Computed values

HSE gives YLuO3 (space group No. 62) a calculated smallest direct gap of 6.107 eV.